Calculations on Zr_Mo substitutional defect in amorphous MoN (unweighted average over sites) with PBEsol on r²SCAN geometries (remark: not checked against measurements; a learned potential made the glass; some hops differ from the host atom's; sites were chosen for an easy hop of the host's atom) yield a binding energy to a neighbouring Mo vacancy (positive if they attract) of 0.56 eV and an activation energy of the vacancy hop relative to Mo's own (barrier difference less binding) of -0.95 eV.